Within r2SCAN meta-GGA, a Zn atom (with a share of the trapped electrons; neighbours O at 1.98, 2.04 and 2.09 Å; nearest metal Ga at 2.35 Å; 1.25 Å from the defect) at an O vacancy with one H 4.1 Å away (charge -1; as H on metal; the missing O was bonded to 2 Ga and 1 Zn; the metals nearest to the vacant site are Zn at 1.3 Å, Ga at 1.4 Å, Ga at 2.5 Å, Ga at 3.3 Å and Ga at 3.7 Å) in amorphous ternary oxide containing gallium and zinc in a mole ratio of 2 to 1 (remark: such values missed their lab check; a learned potential made the glass; metals trap two of the electrons; includes a lasting rearrangement of the glass) is found to have a QCC C_Q for Zn-67 of -25.8 MHz and a quadrupolar asymmetry parameter η_Q of 0.35.
A Zn atom (bonded to 4 O; 3.95 Å from the defect) at an O vacancy (charge 0; the missing O was bonded to 1 In and 3 Zn; nearest metals Zn at 1.3 Å, Zn at 1.5 Å, Zn at 2.1 Å, In at 2.6 Å and In at 3.4 Å) in amorphous In-Zn oxide (In:Zn = 1:5) was studied in HSE06 on r²SCAN geometries (remark: such values missed their lab check; a learned potential made the glass; includes a lasting rearrangement of the glass), where its QCC C_Q for Zn-67 equals 24.6 MHz.